monoclinic BiIn2SbS2 (Cm), uniaxial strain ∥ [010]: -3% by rVV10 → wavenumber of the lowest-lying optical phonon at the Brillouin zone centre (negative if imaginary) 39.24 1/cm
Tl2MoO2S2 (C2/c) by LDA → directionally averaged hole effective mass (harmonic mean) 1.114 m0
SNF (P-421c), at 4 GPa by rVV10 (remark: without LO-TO splitting) → highest optical phonon frequency at Γ 1104 1/cm
rhombohedral LiRb4H5 (R-3m) by HSE06 → E_form -0.12 eV/atom
monoclinic Pb2HgCl4 (C2/m), lattice parameters set to HgPb2Br4 values by PBEsol → calculated band gap 1.93 eV
tetragonal Pb2Pd (I4/mcm), lattice parameters set to PdIn2 values by LDA → electronic density of states near the Fermi level (within about 0.2 eV) 0.444 states/eV per atom
ScAl3N4 (P3m1), +0.5% biaxial strain in the (0001) plane by DD-RSH-CAM → calculated minimum direct band gap 5.074 eV
tetragonal NiAuFe (I4mm) by PBEsol → c12 131.6 GPa, c13 167.7 GPa, c33 225.7 GPa, c44 94.91 GPa, maximum site-projected spin moment 2.763 Bohr magnetons, ν (Hill average) 0.352